DFT results

plutonium germanide (PuGe3) in Pm-3m, Si_Ge, 16.7% Si by optB86b-vdW (remark: not the ground state) -> DOS within ~0.4 eV of E_F 1.513 states/eV per atom, spin polarisation near the Fermi level 61.26 %, total magnetic moment per cell 9.483 Bohr magnetons, maximum atom-resolved spin moment 4.769 Bohr magnetons